DFT results

At the LAK on r²SCAN geometries level, a Ga atom (neighbours O at 1.83, 1.84 and 1.88 Å; nearest metal Zn at 2.97 Å; 1.6 Å from the defect) with the most spin in its sphere at an O vacancy (charge +1; the missing O was bonded to 2 Ga and 1 Zn; nearest metals Ga at 1.6 Å, Zn at 1.7 Å, Ga at 2.1 Å, Zn at 3.6 Å and Zn at 3.6 Å) in amorphous InGaZnO4 (cooled at 3 K/ps) (remark: not checked against measurements; a learned potential made the glass; the isotropic part lacks core polarization; this form is never the stable one in HSE06) shows an isotropic average Tr(A)/3 of the ⁶⁹Ga hyperfine tensor of 1468 MHz, a ⁶⁹Ga hyperfine tensor eigenvalue closest to zero of 1397 MHz, a principal value of A(⁶⁹Ga) with the second-largest magnitude of 1399 MHz and a ⁶⁹Ga hyperfine coupling Azz (largest-magnitude principal value) of 1610 MHz.